DFT results

Q: What does r2SCAN+rVV10 shifted to the HSE06 gap give for AcZnGeI (R$\bar{3}$m)?
A: The refractive index at long wavelengths is 3.33, the electronic permittivity is 11.1, the refractive index at 589 nm is 4.42, the birefringence at long wavelengths is 0.177, the birefringence at 589 nm is 0.390 and the onset of direct absorption at 1 per μm is 1.41 eV.

Task: estimate the r²SCAN result for LiNd$_4$AuO$_8$ (Cmmm).
Answer: mean electron mass 1.30 m_e